Computed values

| crystal | space group | system | method | remark | result |
|---|---|---|---|---|---|
| amorphous HfO$_2$ with 6.7 OH/nm² | - | reaction O-H* + Ta(NtBu)(NEt2)3 → O-Ta(NtBu)(NEt2)2* + HNEt2 (first ligand exchange), A = 1.19 nm² per surface cell | ωB97M-V//r2SCAN+rVV10 | r2SCAN+rVV10 missed its lab check on barriers; a barrierless path may exist; one patch of a glass that a learned potential made; other bonds change too | overall barrier (largest rise from any state to a later one, desorption included) 0.82 eV |
| α-cristobalite SiO$_2$(101) in reconstructed form, with surface NH$_2$, after adsorption of 3.7 HCl per nm² | - | removal of one surface atom as H2O(g), surface area of 1.63 nm² per cell | r2SCAN+rVV10 | not checked against measurements; an upper bound; the surface is metastable, as it has a lower form | removal energy (at the easiest site found, with any ligands taken from the surface) 5.31 eV |
| 4H-SiC | P63mc | vanadium (V, which isn't a vacancy) on Si's site next to a vacancy of C, on the hexagonal site of C and the quasi-cubic site of Si, net spin 0 μB at charge -1 and 1 μB at charge -2, in a metastable form at charge -1 | DD-r2SCAN | may be a broken-symmetry spin state; such barriers missed their lab check, and real ones can be far lower | Marcus capture barrier (electron capture at charge -1) 0.23 eV; Marcus capture barrier (hole capture at charge -2) 2.26 eV |
| Si | No. 227 | Au interstitial at the 90° Shockley partial dislocation, Burgers vector 1/6⟨112⟩, line along ⟨110⟩, glide plane (111), core structure: glide set, with the double-period reconstruction, one defect per 15.4 Å of line | dielectric-dependent r2SCAN hybrid on r2SCAN geometries | the same calculation in r2SCAN missed its lab check | binding energy to the dislocation (positive if they attract, charge +1) 1.44 eV |